Simulation summary

At the SevenNet-0 (machine-learned potential) level, Ti$_3$Cu (Pm$\bar{3}$m) (-0.5% (110) biaxial strain) shows an energy relative to the unstrained cell of 0.301 meV/atom and a mean in-plane stress, positive in tension of -0.612 GPa.

According to PBEsol, Sr2Cu2Cr2TeS5 (Pm) (on the lattice of Ba2Cu2Cr2TeS5) has a magnetic moment of 0.50 μB/atom.

According to r2SCAN, BaAg2C2O6 (P-3) has an electron effective mass of 0.66 m_e.

At the SevenNet-0 (machine-learned potential) level, Ti$_4$N$_3$ (I4/mmm) shows a volume of 10.9 Å³/atom.

According to HSE06, Hf$_3$Co$_6$B$_3$Si$_2$Ge (Fmm2) (-2.25% biaxial (001) strain at constant perpendicular cell length) has a density of states within about 0.4 eV of the Fermi level of 0.264 states/eV per atom, an energy relative to the unstrained cell of 21.37 meV/atom and a mean in-plane stress, positive in tension of -13.75 GPa.

According to HSE06, PdNi2InSb (P3m1) has a volume of 16.3 Å³/atom.

At the r2SCAN level, W$_6$Mo$_3$Cr$_3$C$_7$N$_5$ (P1) shows a volume of 9.8 Å³/atom.

At the PBEsol+DMFT level, Pb$_4$Hf$_3$RuO$_{12}$ (P4/mmm) shows a largest lasting moment of a d shell in the paramagnet of 1.385 μB, a largest instantaneous moment of a d shell of 1.905 μB and a mass enhancement of the quasiparticles of 3.155.